Calculated properties

Task: estimate the DFT (r2SCAN) result for Ag₂GeMoN₄ in I-4 (remark: without LO-TO splitting).
Answer: highest-frequency Γ mode without LO–TO splitting 934 cm⁻¹

Task: estimate the DFT-PBEsol result for MoTi₂B₆ in P6/mmm (remark: without LO-TO splitting).
Answer: highest-frequency Γ mode without LO–TO splitting 927 cm⁻¹

Q: What does DFT-PBEsol give for Cu₅Mn in Cmmm?
A: The B0 is 156 GPa.

Q: What does hybrid DFT (HSE06) give for GaAuZr in P6₃mc?
A: The E_form is -0.70 eV/atom.

Task: estimate the r²SCAN+SOC result for Pb7Si in R3m.
Answer: E_form 0.21 eV/atom

Task: estimate the DFT (r2SCAN) result for AuGeAs in R3m.
Answer: effective mass of electrons 0.18 mₑ

Task: estimate the DFT (r2SCAN) result for Ru₃MoGe₂ in P4/mmm.
Answer: density of states within about 0.2 eV of the Fermi energy 0.494 states/eV per atom

Task: estimate the SOGGA11 result for Pd₃Pt₆ScY₂ in C2/m.
Answer: mean atomic volume 16.8 Å3/atom

Task: estimate the PET-OMAD-S (machine-learned potential) result for RhRuTi₂ in Fm-3m.
Answer: polycrystalline shear modulus in the Voigt-Reuss-Hill approximation 55.78 GPa, E_Hill 153.1 GPa, C11 246.3 GPa, C12 175.6 GPa, C44 75.74 GPa and ν (Hill average) 0.372

Q: What does hybrid DFT (HSE06) give for SnIn₂Ag in P4mm?
A: The B0 is 47 GPa.

Task: estimate the PET-OMat-S (machine-learned potential) result for Pd₃CoFe₂ in P2/m.
Answer: B0 145 GPa

Task: estimate the hybrid DFT (HSE06) result for Al₂GaP₃ in Immm.
Answer: E_form -0.24 eV/atom

Q: What does DFT-PBEsol give for NiIn₂AgSb₂ in F222 (remark: doubtful: it relaxed to a cell whose proportions differ from the given one's by over 8%)?
A: The density of states within about 0.4 eV of the Fermi energy is 0.461 states/eV per atom and the maximum phonon frequency at Γ (simulation cell) is 171.3 cm⁻¹.

Q: What does DFT (r2SCAN) give for Pb₂GeSi in P3m1 (cell parameters taken from Sn₂GeSi)?
A: The average nearest-neighbor distance ⟨dNN⟩ is 2.565 angstrom and the average distance from the Pb site to its 4 nearest neighbors is 2.738 angstrom.

Q: What does DFT (r2SCAN) give for Be2Zn3Se4Te in R3m (-3% biaxial strain in the (11-20) plane) (remark: without LO-TO splitting)?
A: The highest-frequency Γ mode without LO–TO splitting is 567 cm⁻¹.

Task: estimate the DFT (r2SCAN) result for ZrSc₂CaO₆ in R3.
Answer: cell length a 5.476 angstrom, unit-cell parameter c 14.45 angstrom, crystal density 4.212 g/cm3, average nearest-neighbor distance ⟨dNN⟩ 2.082 angstrom, shortest bond length from O to its first coordination sphere 2.037 angstrom and distance from oxygen to the furthest atom in its first coordination sphere 2.468 angstrom

Q: What does HSE06+D3(BJ) give for Ca₃Sb₂S₄Te₂ in R-3m ((0001) plane strained biaxially by +1.5%, remaining dimensions unchanged) (remark: without LO-TO splitting)?
A: The highest-frequency Γ mode without LO–TO splitting is 321 cm⁻¹.

Task: estimate the PET-OMAD-S (machine-learned potential) result for In₃BN₂P₂ in P-4m2.
Answer: mean atomic volume 16.5 Å3/atom

Task: estimate the DFT (r2SCAN) result for Sr4GeTe5 in I4/mmm.
Answer: mean atomic volume 35.8 Å3/atom

Task: estimate the DFT-PBEsol result for Rh₃Ge₂ in P-3m1.
Answer: ρ(300 K) 6.4 uOhm cm

Q: What does vdW-DF3-opt1 give for NiTaSi in F-43m?
A: The mean atomic volume is 14.9 Å3/atom.

Q: What does HISS give for CuRuZr₄ in Cmmm?
A: The calculated band gap is 0.00 eV.

Task: estimate the r²SCAN+rVV10 result for SnGe₃O₄ in I4mm.
Answer: mean atomic volume 14.6 Å3/atom

Task: estimate the DFT (r2SCAN) result for KRb₂CsH₄ in P4/mmm (remark: doubtful: the cell and its end members may not have kept one structure).
Answer: ΔE_mix vs. Pm-3m Rb₃KH₄ and Pm-3m Cs₃KH₄ 8.778 meV atom⁻¹

Task: estimate the DFT (r2SCAN) result for bcc elemental tantalum (+1.2% uniaxial deformation along [111]).
Answer: ρ(300 K) 14.8 uOhm cm
As measured, unstrained Ta (Im-3m) has a resistivity of 13.5 μΩ cm (298 K).

Q: What does hybrid DFT (HSE06) give for Mg4SSe3 in Pm-3m (+0.8% uniaxial strain along [110])?
A: The calculated band gap is 2.73 eV.

Task: estimate the hybrid DFT (HSE06) result for LaRu2Ge2 in I4/mmm.
Answer: mean atomic volume 18.6 Å3/atom

Q: What does r²SCAN+rVV10 give for Hf₂SbS in R3m?
A: The density of states within about 0.2 eV of the Fermi energy is 0.565 states/eV per atom and the average vF is 5.233 10⁵ m/s.

Q: What does PET-OMAD-S (machine-learned potential) give for B₄P₂AsSb in Pmm2?
A: The E_form is -0.06 eV/atom.

Task: estimate the DFT-PBEsol result for Al₄GaInN₄P₂ in Cm.
Answer: mean atomic volume 14.4 Å3/atom

Q: What does PET-MAD-S 1.6 (machine-learned potential) give for AlBAs₂ in P-4m2 ((001) plane strained biaxially by +1.5%, remaining dimensions unchanged) (remark: without LO-TO splitting)?
A: The highest-frequency Γ mode without LO–TO splitting is 629 cm⁻¹.

Task: estimate the rVV10 result for WZrS₄ in P-6m2.
Answer: minimum optical phonon frequency ω_min at the Γ point (imaginary modes negative) 26.87 cm⁻¹